Calculated properties

Q: What does DFT (PBEsol) give for hexagonal NbAl₂ in No. 191?
A: The lowest zone-center optical phonon frequency (negative if imaginary) is 106.5 cm⁻¹.

Q: What does DFT (PBEsol) give for RbAlO2 in Fd-3m (on the lattice of CsAlO2)?
A: The computed min. direct gap is 3.225 eV.

Task: estimate the rigid-ion Morse (force field) result for orthorhombic ordered BaZr₀.₅Ti₀.₅O₃ in No. 38 (+2% biaxial strain parallel to (100)) (remark: doubtful).
Answer: cell volume per atom 14.2 Å^3/atom

Task: estimate the DFT (PBEsol) result for monoclinic ordered PdNiSi₀.₅Ge₁.₅ in No. 6 (+3% biaxial strain parallel to (001)).
Answer: computed E_gap 0.00 eV